crystal, symmetry, case, method, remark, substitution energy [eV]
AuO2Y, "P6_3/mmc, #194", "N(O), under -1.5% of biaxial strain in the (0001) plane, 1 in 16", SevenNet-l3i5 (machine-learned potential), -, 4.07
C3Hf2W2, "R-3m, #166", "N(C) (next to 3 Hf and 3 W), 1 in 12", r2SCAN+SOC, doubtful: it includes the strain energy of another functional's geometry, -0.89
2H-MoSe2, P63/mmc, "Bi substituting for Mo, 1 in 8", rev-vdW-DF2, -, 5.10
1T-HfSe2, P-3m1, "Nb substituting for Hf, 1 in 9", PET-OMat-S+D3(BJ) (machine-learned potential), -, 2.00
Ga3InSSe3, "P3m1, #156", "Pb(In), under +2% of biaxial strain in the (0001) plane (on the ordered crystal's own axes), 1 in 4", PET-OMat-S+D3(BJ) (machine-learned potential), -, 1.09
MoSe4Ta, "P-6m2, #187", "Bi(Se) (next to 3 Mo), 1 in 16", PBE+D3(BJ), -, 1.90
MoS2Se2Ta, "P3m1, #156", "Bi(Se) (next to 3 Mo), 1 in 8", r2SCAN, doubtful: it includes the strain energy of another functional's geometry, 2.21
CdI2-type FeI2, -, "In(Fe), 1 in 8", PET-OMat-S (machine-learned potential), doubtful: it includes the strain energy of another functional's geometry, -1.16
GaInO3, "P6_3/mmc, #194", "Zn(Ga), 1 in 6", PET-OMat-S (machine-learned potential), -, 2.32
HfN2Zr, "P4/mmm, #123", "O(N) (next to 4 Hf and 2 Zr), 1 in 16", SevenNet-l3i5 (machine-learned potential), -, -1.34
Ge3Si2, "Cm, #8", "Sb(Ge) (site 6 of 6), 1 in 18", PET-MAD-S 1.6 (machine-learned potential), -, 0.79
Ge3SSeTe, "Cm, #8", "Li(Ge) (next to 3 Se and 3 Te), under -1.5% of biaxial strain in the (11-20) plane, 1 in 12", PET-MAD-S 1.6 (machine-learned potential), -, -2.23
HfO6Pb2Ti, "P4mm, #99", "Sb(Pb), 1 in 8", PBE, -, 1.75
Sn2GeSiO8, Cmmm, "Al substituting for Sn, 1 in 4", PBEsol, -, -2.23
Si2GeO6, C2, "Ag substituting for Ge, 1 in 4", r2SCAN, -, 9.12
Mo2S7SeW2, "Cm, #8", "Sb(W) (site 2 of 2), 1 in 4", MACE-MPA-0+D3(BJ) (machine-learned potential), -, 4.69
HfO8TiZr2, "Fmm2, #42", "S(O) (4-fold site), 1 in 16", PBEsol, doubtful: it relaxed to a cell whose proportions differ from the given one's by over 8%, 4.15
AuLaO2, "P6_3/mmc, #194", "Pb(La), 1 in 8", RPBE, doubtful: it includes the strain energy of another functional's geometry, 6.96
L12 Al3Y, -, "Pb(Al), 1 in 24", PET-MAD-S 1.6 (machine-learned potential), -, 0.47
MoSe3TeW, "P3m1, #156", "Bi(Mo), 1 in 4", SCAN, doubtful: it includes the strain energy of another functional's geometry, 4.83
MoSTe, "Cm, #8", "vanadium incorporated on the Mo sublattice (site 1 of 3), 1 in 9", PBE, doubtful: it includes the strain energy of another functional's geometry, 0.19
C2SiTa, "P-4m2, #115", "N(C), 1 in 16", PBEsol, doubtful: it includes the strain energy of another functional's geometry, -2.07
Al4As3GaSb2, "Cm, #8", "Si(Al) (next to 3 As and 1 Sb), 1 in 12", PBEsol, -, 1.55
BaO6PbTi2, "I4mm, #107", "N(O) (next to 2 Ti), 1 in 24", r2SCAN, doubtful: it includes the strain energy of another functional's geometry, 5.09
CaCl2, "R-3m, #166", "Br(Cl), 1 in 32", SevenNet-l3i5+D3(BJ) (machine-learned potential), -, 0.41
Al2CoRh, "P4/mmm, #123", "Mn(Rh), 1 in 8", PBE, -, 1.48
LiO2Rh, "I4_1/amd, #141", "Zn(Li), 1 in 8", PBE, -, 2.95
wurtzite AlN, -, "Cd(Al), 1 in 18", r2SCAN, doubtful, 6.53
NiSi4Ti, "R-3m, #166", "Al(Ni), 1 in 4", PET-OMat-S (machine-learned potential), -, 2.62
Al5In3Sb8, "Pm, #6", "As(Sb) (site 4 of 8), 1 in 16", PBEsol, doubtful, -0.24
Ge3Sn, "Fmm2, #42", "As(Sn), 1 in 8", AM05, doubtful: it includes the strain energy of another functional's geometry, 0.34
Cd2S3Te2Zn3, "R3m, #160", "Sb(Te) (site 2 of 2), 1 in 8", PET-OMat-S (machine-learned potential), -, 1.40